DFT results

Within harmonic transition-state theory on r²SCAN+rVV10//rev-vdW-DF2, the reaction CN* → C* + N* on Al-terminated D023-ZrAl3(110) (remark: the same calculation in rev-vdW-DF2 missed its lab check on barriers) is found to have a lg(k_fwd/s⁻¹) at 200 °C of -1.3, a lg(k_fwd/s⁻¹) at 300 °C of 1.1, a lg(k_fwd/s⁻¹) at 400 °C of 2.7 and a lg(k_rev/s⁻¹) at 300 °C, site-normalised, unit coverages of -3.7.
Within harmonic transition-state theory on r²SCAN+rVV10//rev-vdW-DF2, the reaction CH3OH* → CH3O* + H* on Mo(321) precovered with 3.6 N(CH3)2 per nm² (1.11 nm² cell) (remark: the same calculation in rev-vdW-DF2 missed its lab check on clean surfaces' barriers) is found to have a lg(k_fwd/s⁻¹) at 200 °C of 12.2, a lg(k_fwd/s⁻¹) at 300 °C of 12.3, a lg(k_fwd/s⁻¹) at 400 °C of 12.4 and a lg(k_rev/s⁻¹) at 300 °C, site-normalised, unit coverages of -6.0.
Within harmonic transition-state theory on rev-vdW-DF2, the reaction N2H4* + Cl* → NH2NH* + HCl* on Ru(0001) precovered with 5.9 Cl per nm² (1.02 nm² cell) (remark: this method missed its lab check on clean surfaces' barriers) is found to have a log10 of the forward rate coefficient in s⁻¹ per surface site at 200 °C, for unit coverages of the reactants of -4.4, a log10 of the forward rate coefficient in s⁻¹ per surface site at 300 °C, for unit coverages of the reactants of -1.3, a log10 of the forward rate coefficient in s⁻¹ per surface site at 400 °C, for unit coverages of the reactants of 0.9 and a lg(k_rev/s⁻¹) at 300 °C, site-normalised, unit coverages of 6.0.
the surface reaction CH3OH_ads → CH3O_ads + H_ads on single-crystal Ir(100) was studied in harmonic transition-state theory on r²SCAN+rVV10//rev-vdW-DF2 (remark: the same calculation in rev-vdW-DF2 missed its lab check on barriers), where its lg(k_fwd/s⁻¹) at 200 °C equals 9.1, its lg(k_fwd/s⁻¹) at 300 °C equals 9.7, its lg(k_fwd/s⁻¹) at 400 °C equals 10.1, its lg(k_rev/s⁻¹) at 300 °C, site-normalised, unit coverages equals 4.2 and its log10 of the reactive sticking probability at 300 °C equals 0.0.
Within harmonic transition-state theory on r²SCAN+rVV10//rev-vdW-DF2, the reaction CHOH* → CH* + OH* on Rh(100) (remark: the same calculation in rev-vdW-DF2 missed its lab check on barriers) is found to have a lg(k_fwd/s⁻¹) at 200 °C of 9.3, a lg(k_fwd/s⁻¹) at 300 °C of 9.8, a lg(k_fwd/s⁻¹) at 400 °C of 10.2 and a lg(k_rev/s⁻¹) at 300 °C, site-normalised, unit coverages of -0.3.
hydrogen transfer to the surface (CH3CHCH2* → CH3CHCH* + H*) on Si-terminated CoSi2(111) with an initial Si adatom density of 16.1 nm⁻² (surface cell area 1.12 nm²) was studied in harmonic transition-state theory on optB88-vdW//rev-vdW-DF2 (remark: the same calculation in rev-vdW-DF2 missed its lab check on clean surfaces' barriers; the barrier may be too high, as the path starts above the reactants' lowest state), where its lg(k_fwd/s⁻¹) at 200 °C equals -2.0, its lg(k_fwd/s⁻¹) at 300 °C equals 0.9, its lg(k_fwd/s⁻¹) at 400 °C equals 2.9, its lg(k_rev/s⁻¹) at 300 °C, site-normalised, unit coverages equals 0.6 and its log10 of the reactive sticking probability at 300 °C equals -6.9.
Within harmonic transition-state theory on RPBE//rev-vdW-DF2, cleavage of the Pt(CH3)–cod bond of adsorbed Pt(CH3)(cod) on the (111) surface of Pt (cod: 1,5-cyclooctadiene) is found to have a lg(k_fwd/s⁻¹) at 200 °C of 4.5, a lg(k_fwd/s⁻¹) at 300 °C of 6.1, a lg(k_fwd/s⁻¹) at 400 °C of 7.2 and a lg(k_rev/s⁻¹) at 300 °C, site-normalised, unit coverages of 6.8.
Within harmonic transition-state theory on rev-vdW-DF2, the reaction Ni(acac)2* → Ni(acac)* + acac* on Al/Ni-terminated NiAl(110) precovered with 7.3 CH3 per nm² (1.64 nm² cell, acac: acetylacetonate) (remark: this method missed its lab check on clean surfaces' barriers; the layer rearranges into a higher form than its reference, and a lower one may exist; getting through the layer probably has a higher barrier; DFT didn't follow the whole path; may be too fast, as any rise to the separated fragments isn't counted) is found to have a lg(k_fwd/s⁻¹) at 200 °C of 9.0, a lg(k_fwd/s⁻¹) at 300 °C of 9.7, a lg(k_fwd/s⁻¹) at 400 °C of 10.1 and a log10 of the reactive sticking coefficient at 300 °C, neglecting site blocking by the layer of -1.6.